With DFT-r2SCAN, we obtain for tetragonal YPdAuGe2 in I-4m2 a mass density of 9.45 g cm⁻³, a signed distance to the hull of all other phases (positive above) of 46 meV per atom, a cohesive energy (E_coh) of 4.55 eV/atom and an electronic DOS g(EF) of 0.32 per eV per atom.
With DFT-PBE, we obtain for cubic Na2CdPb in F-43m a mass density of 5.74 g cm⁻³, a signed distance to the hull of all other phases (positive above) of -9 meV per atom, a cohesive energy (E_coh) of 1.62 eV/atom and an electronic DOS g(EF) of 0.21 per eV per atom.
Calculations on tetragonal LiMnN2 in I-42d with DFT-r2SCAN yield a mass density of 3.50 g cm⁻³, a signed distance to the hull of all other phases (positive above) of 140 meV per atom, a cohesive energy (E_coh) of 4.00 eV/atom and an electronic DOS g(EF) of 0.24 per eV per atom.
With r²SCAN+rVV10, we obtain for tetragonal Tl2ThCl6 in I4/mmm a mass density of 4.64 g cm⁻³ and a cohesive energy (E_coh) of 4.08 eV/atom.
Calculations on K2Cd2Te3 in Imm2 with DFT-r2SCAN yield a mass density of 4.70 g cm⁻³ and a cohesive energy (E_coh) of 2.38 eV/atom.
With DFT-r2SCAN, we obtain for IrSi3P3 in Cm a mass density of 5.25 g cm⁻³, a signed distance to the hull of all other phases (positive above) of -106 meV per atom and a cohesive energy (E_coh) of 5.00 eV/atom.
With DFT-PBEsol, we obtain for K2Mn3S4 in C222 a mass density of 3.27 g cm⁻³. In the lab, K2Mn3S4 (orthorhombic) shows a density of 2.85 g/cm³ (single crystal, pycnometry).
With DFT-r2SCAN, we obtain for tetragonal sodium thiophosphate in P-421c a mass density of 2.22 g cm⁻³, a signed distance to the hull of all other phases (positive above) of -46 meV per atom and a cohesive energy (E_coh) of 3.36 eV/atom. When Na3PS4 (cubic, I-43m) is measured, the density is 2.2 g/cm³ (approximate value).
With DFT-r2SCAN, we obtain for trigonal MgPb5 in P-3m1 (without spin polarization) a mass density of 9.83 g cm⁻³, a cohesive energy (E_coh) of 2.59 eV/atom and an electronic DOS g(EF) of 0.48 per eV per atom.
Calculations on tetragonal Mn6Pt9Ga4 in P-4m2 with DFT-r2SCAN yield a mass density of 13.62 g cm⁻³, a signed distance to the hull of all other phases (positive above) of 45 meV per atom, a cohesive energy (E_coh) of 4.99 eV/atom and an electronic DOS g(EF) of 0.21 per eV per atom.
With DFT-r2SCAN, we obtain for hexagonal Y3ZrSb5 in P63/mcm a mass density of 6.81 g cm⁻³, a signed distance to the hull of all other phases (positive above) of 119 meV per atom, a cohesive energy (E_coh) of 4.45 eV/atom and an electronic DOS g(EF) of 0.40 per eV per atom.
With DFT-r2SCAN, we obtain for Mn2AlSbO6 in R3 a mass density of 5.38 g cm⁻³, a signed distance to the hull of all other phases (positive above) of 53 meV per atom and a cohesive energy (E_coh) of 5.14 eV/atom.
Calculations on BaCaSiO4 in P3m1 with DFT-PBE yield a mass density of 4.27 g cm⁻³, a signed distance to the hull of all other phases (positive above) of 47 meV per atom and a cohesive energy (E_coh) of 5.95 eV/atom.
With DFT-r2SCAN, we obtain for monoclinic CsRbNb2O6 in C2/m a mass density of 4.84 g cm⁻³ and a cohesive energy (E_coh) of 5.85 eV/atom.
With DFT-PBE, we obtain for hexagonal B2C3N2 in P-6 a mass density of 1.62 g cm⁻³ and a cohesive energy (E_coh) of 7.18 eV/atom.
Calculations on tetragonal BaSr3Nb2Mo2O12 in P-4 with DFT-r2SCAN yield a mass density of 6.10 g cm⁻³ and a cohesive energy (E_coh) of 6.19 eV/atom.
With DFT-r2SCAN, we obtain for AuCu3-type YIn3 in Pm-3m a mass density of 7.33 g cm⁻³, a signed distance to the hull of all other phases (positive above) of -96 meV per atom, a cohesive energy (E_coh) of 3.36 eV/atom and an electronic DOS g(EF) of 0.49 per eV per atom.
Calculations on hauerite (manganese disulfide) in Pa-3 with r²SCAN+rVV10 yield a mass density of 3.62 g cm⁻³, a signed distance to the hull of all other phases (positive above) of 62 meV per atom and a cohesive energy (E_coh) of 3.94 eV/atom. When it is measured, the density is 3.46 g/cm³ (hauerite, from specific gravity).
Calculations on VSeI in P21/m with r²SCAN+rVV10 yield a mass density of 5.26 g cm⁻³, a signed distance to the hull of all other phases (positive above) of 35 meV per atom and a cohesive energy (E_coh) of 3.87 eV/atom.
Calculations on triclinic LiH5TeO6 in P1 with r²SCAN+rVV10 yield a mass density of 3.59 g cm⁻³ and a cohesive energy (E_coh) of 3.76 eV/atom.
With DFT-PBEsol, we obtain for CsIr2P2 in I4/mmm a mass density of 8.84 g cm⁻³ and an electronic DOS g(EF) of 0.23 per eV per atom.
Calculations on orthorhombic Y2Co2Ga in Immm (without spin polarization) with DFT-r2SCAN yield a mass density of 6.70 g cm⁻³, a cohesive energy (E_coh) of 4.37 eV/atom and an electronic DOS g(EF) of 0.90 per eV per atom.
Calculations on tetragonal Cs2VF4 in I4/mmm with DFT-PBEsol yield a mass density of 5.01 g cm⁻³.
With DFT-r2SCAN, we obtain for cubic Ti8H9 in Fm-3m a mass density of 4.06 g cm⁻³, a signed distance to the hull of all other phases (positive above) of 47 meV per atom, a cohesive energy (E_coh) of 3.84 eV/atom and an electronic DOS g(EF) of 0.49 per eV per atom.
With DFT-PBE, we obtain for HoAu4 in P21/m a mass density of 16.17 g cm⁻³, a signed distance to the hull of all other phases (positive above) of 31 meV per atom and an electronic DOS g(EF) of 0.39 per eV per atom.
With DFT-PBE, we obtain for orthorhombic MgCoGa2 in Pnma a mass density of 5.92 g cm⁻³, a signed distance to the hull of all other phases (positive above) of -51 meV per atom, a cohesive energy (E_coh) of 3.22 eV/atom and an electronic DOS g(EF) of 0.19 per eV per atom.
With DFT-PBE, we obtain for orthorhombic Pt3Al2 in Pnma a mass density of 14.27 g cm⁻³, a signed distance to the hull of all other phases (positive above) of 5 meV per atom, a cohesive energy (E_coh) of 5.62 eV/atom and an electronic DOS g(EF) of 0.21 per eV per atom.
Calculations on tetragonal CsAuF3 in I4/mmm with r²SCAN+rVV10 yield a mass density of 6.54 g cm⁻³, a signed distance to the hull of all other phases (positive above) of 50 meV per atom and a cohesive energy (E_coh) of 3.38 eV/atom.
Calculations on RbBF4 in I41/amd with DFT-r2SCAN yield a mass density of 3.22 g cm⁻³, a signed distance to the hull of all other phases (positive above) of -287 meV per atom and a cohesive energy (E_coh) of 4.96 eV/atom.
Calculations on trigonal LaAlTeO6 in P312 with DFT-r2SCAN yield a mass density of 5.54 g cm⁻³, a signed distance to the hull of all other phases (positive above) of -26 meV per atom and a cohesive energy (E_coh) of 5.57 eV/atom.
With DFT-PBE, we obtain for cubic potassium hexachlorotantalate(IV) in Fm-3m a mass density of 3.02 g cm⁻³, a signed distance to the hull of all other phases (positive above) of 28 meV per atom, a cohesive energy (E_coh) of 3.70 eV/atom and an electronic DOS g(EF) of 0.80 per eV per atom. As measured, K2TaCl6 (phase not stated) has a density of 3.017 g/cm³.
Calculations on half-Heusler ScPdBi in F-43m with r²SCAN+rVV10 yield a mass density of 8.95 g cm⁻³, a signed distance to the hull of all other phases (positive above) of -142 meV per atom and a cohesive energy (E_coh) of 4.65 eV/atom.